Computed values

At the LDA level, WSnO$_{5}$ (Pm) (+1.8% shear strain between [100] and [010]) (remark: doubtful: the cells may differ in a second way, such as a distortion that only some of them made, so their differences needn't come from the stated change) shows a direction-averaged hole mass m$_{h}$ (harmonic mean) of 2.181 mₑ. According to revPBE, AlGaInP$_{3}$ (Imm2) (+1% biaxial strain in the (001) plane) has a direction-averaged hole mass m$_{h}$ (harmonic mean) of 0.223 mₑ, a ΔE vs. the undeformed cell of 1.474 meV/atom and an avg. in-plane stress (+ = tension) of 1.072 GPa. According to PBE, cubic SrSnO3 (Pm-3m) (remark: doubtful) has a direction-averaged hole mass m$_{h}$ (harmonic mean) of 1.015 mₑ. At the mBJ level, Ga$_{2}$InScO$_{6}$ (P3m1) (+1% biaxial strain in the (0001) plane) (remark: doubtful) shows a direction-averaged hole mass m$_{h}$ (harmonic mean) of 2.132 mₑ.